{"formula": "an adlayer of atomic Si on Ru(10-15)", "case": "1.35 nm² cell", "xc": "rev-vdW-DF2", "remark": "at best metastable in rev-vdW-DF2", "work function for an areal density of 23.6 adsorbates per nm² [eV]": 4.67, "mean Bader charge per adsorbate at 23.6 per nm² [e]": 0.24}
{"formula": "In-doped wurtzite ZnO with In on 12.5% of cation sites and charge-compensating vacancies on 6.25% of cation sites", "case": "stress-free, one quasi-random Zn39In6O48 cell", "xc": "LDA", "remark": "not checked against measurements; the gap is narrow, which makes responses unsure", "thickness-extensional coupling factor squared, k_t² [%]": 10.6}
{"formula": "NH3 on clean Si(100)-p(2×2) with buckled dimers", "case": "coverage 0.85 per nm², intact", "xc": "rev-vdW-DF2//r2SCAN+rVV10", "remark": "the same calculation in r2SCAN+rVV10 missed its lab check", "adsorption energy, negative when adsorption is favourable [eV]": -1.47}
{"formula": "InBr⁺ + I + 2e⁻ channel in electron ionization of gaseous InBrI", "xc": "B2GP-PLYP-D3(BJ)//ωB97X-D3(BJ)", "remark": "not checked against measurements", "thermodynamic energy threshold E_thr at 0 K [eV]": 10.13}
{"formula": "clean anatase TiO2(101) surface", "case": "ordered monolayer of the carboxylic acid C19H38O2 (R-COOH → RCOO* + H*, R = octadecyl, H* on a surface anion), 3.45 molecules per nm², 2 per cell", "xc": "rev-vdW-DF2", "remark": "this kind of calculation missed its lab check; such changes were mostly too negative", "work function shift ΔΦ on coating (vacuum-level step, excluding band bending) [eV]": -1.15}
{"formula": "the gas-phase reaction Mo(NtBu)2(StBu)2 → Mo(NtBu)2(SH)(StBu) + Me2C=CH2", "xc": "ωB97M-V//PBE0-D3(BJ)", "remark": "not checked against measurements", "heat of reaction at 298 K (ΔH, negative if exothermic) [kJ mol⁻¹]": 79.9, "reaction free energy at 298 K and 1 bar [kJ mol⁻¹]": 19, "reaction free energy at 500 K and 1 bar [kJ mol⁻¹]": -24, "reaction free energy at 700 K and 1 bar [kJ mol⁻¹]": -67}
{"formula": "reaction WH2(cyclo[CCHCHCHCH])(Cp)* → WH2(Cp)* + cyclo[CCHCHCHCH]* on W(110)", "xc": "RPBE//rev-vdW-DF2", "remark": "this method puts whole depositions too far uphill", "energy change of the surface reaction, each species adsorbed on its own [eV]": -0.06}
{"formula": "bcc Mo(110) roughened by a compact island of about half a monolayer of its own atoms", "case": "112 Å² surface cell", "xc": "r2SCAN", "remark": "not checked against measurements", "fraction of reflected electrons with conserved in-plane wavevector": 0.30, "electron band-switching probability on reflection": 0.42}
{"formula": "amorphous InGaZnO4 (cooled at 3 K/ps)", "case": "Ga atom (neighbours O at 1.82, 1.85 and 1.90 Å; nearest metal Ga at 3.11 Å; 1.86 Å from the defect) with the most spin in its sphere at an O vacancy (charge +1; the missing O was bonded to 1 Ga and 3 Zn; nearest metals Ga at 1.9 Å, Zn at 2.1 Å, Zn at 2.8 Å, Zn at 3.1 Å and Ga at 3.3 Å)", "xc": "r2SCAN", "remark": "a learned potential made the glass; it may ionize in a larger cell; this form is never the stable one in HSE06", "integrated s spin density within the atom's PAW sphere [electrons]": 0.113, "l = 1 projected spin population in the atom's PAW augmentation sphere [electrons]": 0.115, "d component of the site-projected spin magnetisation (PAW sphere) [electrons]": 0.001}
{"formula": "hydroxylated m-HfO2(-111) with terminal and bridging OH coverages of 2.3 and 2.3 nm⁻²", "case": "N atom (in C8H25N4Sn; bonded to H, 2 C and Sn; donating an H bond to O) of reacted Sn(NMe2)4 (turned into C8H25N4Sn (with H from the slab, on Hf and O)), coverage 0.76 per nm²", "xc": "r2SCAN ΔSCF on r2SCAN+rVV10 geometries", "remark": "its lab check passed, but had no case like this; other products may be lower", "N 1s core-level binding energy (CLBE, from the surface's pre-adsorption vacuum level, aligned to one measured peak) [eV]": 404.77}
{"formula": "an adatom of Li on free-standing monolayer h-BN", "xc": "rev-vdW-DF2", "remark": "not checked against measurements", "binding energy of the free neutral atom to the sheet (positive if bound) [eV]": 0.17}
{"formula": "polar orthorhombic ZrO2 (space group Pca2_1) with 3.12% of the cations replaced by Ca and 3.12% by Mo", "case": "stress-free, one quasi-random Zr30CaMoO64 cell, uniform polarization reversal with oxygen crossing the cation planes, through Pbcm", "xc": "LDA", "remark": "the same calculation in r2SCAN+rVV10 missed its lab check; real films switch at far lower fields", "E_c (intrinsic, max. path slope, forward) [MV/cm]": 14.9, "intrinsic coercive field from the maximum slope of the switching path, backward [MV/cm]": 15.6}
{"formula": "β-Ga2O3", "sg": "C2/m", "case": "N on O's site, threefold (two tetrahedral Ga neighbors) O site, neutral, 1 unpaired electron, averaged over directions", "xc": "r2SCAN + T-matrix and Boltzmann transport", "remark": "this method missed its lab check; leaves out scattering by the defect's spin or reorientation", "lattice heat conductivity for 1 × 10¹⁷ defects per cubic centimetre at 300 K [W/mK]": 18.7, "κ_L at 300 K with 1 × 10¹⁸ defects/cm³ [W/mK]": 18.7, "lattice thermal conductivity (LTC) with 1 × 10^19 defects/cm^3 at T = 300 K [W/mK]": 18.7, "lattice thermal conductivity κ_L (300 K, 1e20 defects/cm³) [W/mK]": 18.3, "phonon thermal conductivity at 300 K and a defect density of 1 × 10²¹ cm⁻³ [W/mK]": 16.3}
{"formula": "gaseous Nb(vinyl)Cl4⁻", "case": "doublet, anion of: tetrachloro(vinyl)niobium", "xc": "ωB97X-D3(BJ)", "centre-to-ligand Nb–C distance [Å]": 2.119, "smallest niobium–chlorine internuclear separation (central atom to ligand) [Å]": 2.332, "longest Nb–Cl distance from the central atom to a ligand [Å]": 2.415, "minimum bond angle θ(C–Nb–Cl) [deg]": 87, "maximum C–Nb–Cl valence angle [deg]": 115, "smallest chlorine–niobium–chlorine angle [deg]": 90}
{"formula": "Si–O scission (cluster: Si(CH3)3-OH, model for: low-k SiCOH, etchant: aq. HF with H3O⁺)", "case": "3 further explicit waters, etchant at 1 mol/L, its parts already together, direct path with no adduct", "xc": "LC-ωPBE-D3(BJ)/SMD//B3LYP-D4", "remark": "this method missed its lab check; the change with temperature is unreliable", "log10 k (Eyring, per bond, k in s⁻¹, 80 °C, 1 M preassociated etchant)": 2.6}
{"formula": "CHNCH/Ir(111) adsorption system", "xc": "r2SCAN+rVV10//rev-vdW-DF2", "remark": "the same calculation in rev-vdW-DF2 missed its lab check", "reaction energy to form it from the gases CH4, NH3 and H2 [eV]": 3.15}